Calculated properties

When the etch step (*Ge)2Ge(OH)2 + HF(g) → (*Ge)GeF(OH)2 + *GeH (HF breaking the Ge-Ge back bond; once the site has reacted with 1 H2O) on Ge(100)-(2×1):H with one H per dimer atom (simulation box with 1.28 nm² in-plane area) is calculated with HSE06-D3(BJ)//r2SCAN+rVV10 with a ωB97M-V cluster correction (remark: not checked against measurements), the E_ads of the reactant (negative if bound) is -0.53 eV and the reaction energy ΔEr (product relative to isolated reactants) is -0.19 eV.

We ran r2SCAN on the Ge-Ge pair (Ge_Al–Ge_Al) in alpha-aluminum(III) oxide in #167 (energetically preferred configuration in each charge state) (remark: the pair may not be bound; not checked against measurements) and found that its Ω_rel for q = +2 with EF at the valence-band maximum is 4.4 Å^3, its relaxation volume (charge state +2, electron reservoir at the CBM) is 20.3 Å^3, its formation energy shift per percent of tensile biaxial (001) strain, q = +2, at EF = EV is 52 meV/%, its rate of change of the formation energy with uniaxial-stress tensile strain along [100], q = +2, Fermi energy at the valence band edge, lowest value over orientations is 18 meV/% and its formation energy change per unit tensile strain under [100] uniaxial stress, highest value over orientations, q = +2, EF at the valence band maximum is 19 meV/%.

We ran r2SCAN on tetragonal MoSi2(110)/β-Si3N4(0001) coincidence interface with Si substituting for Mo (antisite areal density 1/0.53 nm⁻², 3:1 coincidence-site supercell, twisted by 29.9°, with 3.1% and 2.8% strain on Si3N4) (remark: not checked against measurements; an idealized interface, with no sites tried inside the Si3N4; the two sides sheared, so it depends on the coverage; the fracture surfaces are metastable; includes a transfer of charge that parted faces wouldn't have) and found that its free-surface segregation energy from a substitutional site in bulk MoSi2 (negative if bound) (antisite atom on the Si3N4 fracture surface) is -4.54 eV.

We ran rev-vdW-DF2//r2SCAN+rVV10 on the ligand transfer F* + B(CH3)3 → CH3* + BF(CH3)2, which hands CH3 to a top Al atom (originally bonded to 5 F) on α-AlF3(11-20) (1.39 nm² cell) (remark: r2SCAN+rVV10 missed its lab check on barriers; a more strongly bound state lies off this path) and found that its highest overall barrier between any state and a later state, with the desorption step counted is 0.69 eV.

When the etch step (*N)2SiF2 + HF(g) + HF(g) → (*N)SiF3 + *NH + HF(g) (HF breaking the Si-N back bond, with a second HF as the proton's relay; once the site has reacted with 1 HF; the site also has a dative bond to *NH2) on β-Si3N4(0001) with F and NH coverages of 6.0 and 6.0 nm⁻² (simulation box with 1.50 nm² in-plane area) is calculated with r2SCAN+rVV10 (remark: not checked against measurements), the ΔE_ads of the co-adsorbed reactant pair (negative if favorable) is -1.19 eV.

When the etch step (*O)2SiF2 + HF(g) → (*O)SiF3 + *OH (HF breaking the Si-O back bond) on amorphous SiO2 with 4.1 OH per nm² (at a site where one Si atom starts bonded to F at 1.58, F at 1.58, O at 1.59, O at 1.61 Å, 1.45 nm² cell) is calculated with RPBE//r2SCAN+rVV10 (remark: not checked against measurements; one patch of a glass that a learned potential made; one site of one small amorphous model; the surface is metastable, as it has a lower form), the reactant adsorption energy before reaction (negative means binding) is -0.33 eV.

We ran PBE0-D3(BJ)//ωB97X-D3(BJ) on the gas-phase ion-pair formation e⁻ + Zr(NMe2)3(SMe) → Zr(NMe2)3⁺ + SMe⁻ + e⁻ (remark: not checked against measurements) and found that its reaction threshold energy from thermochemistry at 0 K is 7.22 eV.

We ran TASK on r2SCAN+rVV10 geometries on a shorted capacitor of wurtzite AlN (0001) between Ru(0001) electrodes (8 cation planes thick, hcp Ru strained to fit the film, abrupt single-domain model, with 2/3 N added for each outermost cation at its top interface, at the bottom electrode) (remark: the same calculation in r2SCAN+rVV10 missed its lab check; includes any change in the interface's bonding) and found that its n-type SBH difference between polarization states (away from minus toward the electrode) is 0.00 eV.